First-principles data

ZnPd2Cu [Fm-3m], +1.6% biaxial strain in the (110) plane, other dimensions held; r2SCAN+SOC; density of electronic states g(E) within roughly 0.2 eV on either side of the Fermi level: 0.170 states/eV per atom; average Fermi velocity: 9.837 10⁵ m/s; ΔE vs. the undeformed cell: 7.897 meV atom⁻¹; average of the two in-plane principal stresses (tension taken as positive): 5.584 GPa